Calculated properties

compound; symmetry; functional; remark; result
BaPdSb (barium palladium antimonide); #109; r²SCAN+rVV10; metallic, and in good metals electrons carry most of the heat; "bulk/shear modulus ratio 2.43; vl 3.67 km/s; shear sound velocity 1.89 km/s; mean sound speed 2.12 km/s; Debye temperature θD 205 K; κ_min 0.44 W/(m K)"
Y4PNS2; P2/m; r2SCAN meta-GGA; -; "imaginary part of the interband dielectric function at 3 eV 3.5; imaginary part of the interband dielectric function at 5 eV 6.5"
Ca2NiGe (calcium nickel germanide); #160; r²SCAN+rVV10; -; ρ × λ (worst axis) 32.1 ×10⁻¹⁶ Ω m²
K2GaB5O10·4H2O; #20; r2SCAN meta-GGA; -; "E_hull 20 meV per atom; cohesive energy 5.05 eV per atom; crystal density 2.20 g/cm3"
PuSnO; P4/nmm; r2SCAN meta-GGA; -; "shortest Pu–O bond length 2.32 Å; smallest tin–tin separation d_min 3.07 Å"
Ca-Co compound CaCo3; #166; r2SCAN meta-GGA; -; "ρ × λ (worst axis) 27.1 ×10⁻¹⁶ Ω m²; transport spin polarisation 57 %"
Pd6ZnAs2 (palladium zinc arsenide); #12; r2SCAN meta-GGA; -; mean atomic volume 15 Å³ per atom
NiC4O4·4H2O; #15; r²SCAN+U+rVV10; -; "largest spin magnetic moment in an atom-centered sphere 1.74 μ_B; mean spin splitting ⟨ΔEs⟩ of the filled bands (topmost 1 eV) 0.051 eV; mean spin-splitting energy over the first 1 eV of the unoccupied bands 0.003 eV; total energy of the lowest non-AM ordering minus that of the lowest AM ordering -0.1 meV per magnetic atom"
W-Ni compound WNi3; #59; r2SCAN meta-GGA; -; "C44 110 GPa; C55 80.3 GPa; C66 70.9 GPa"
KInCl2F2; P4/mmm; r2SCAN meta-GGA; -; "ab-plane effective electron mass 0.55 m0; me* along c 0.29 m0"
Sc4CSeS2; #10; r2SCAN meta-GGA; -; "imaginary part of the interband dielectric function at 3 eV 5.9; imaginary part of the interband dielectric function at 5 eV 9.5"
SrAuZn2Si (strontium gold zinc silicide); #44; r2SCAN meta-GGA; -; "plasma frequency 5.40 eV; square root of the mean-square Fermi velocity 8.34 ×10⁵ m/s; electrical resistivity times electron MFP 14.6 ×10⁻¹⁶ Ω m²; lowest Drude plasma frequency 4.86 eV; max. plasma freq. 6.07 eV; ρ0λ along the best axis 12.9 ×10⁻¹⁶ Ω m²"